{"formula": "antipolar Pbca-HfO2 with 12.5% of the host cations replaced by titanium", "case": "in-plane lattice fixed to the polar phase's (111) plane at -2% biaxial strain, most stable orientation of this phase, one Hf28Ti4O64 special quasirandom structure", "xc": "r²SCAN+rVV10", "mean net Bader charge of Ti [e]": 2.36, "mean net Bader charge of Hf [e]": 2.72, "mean net Bader charge of O [e]": -1.34}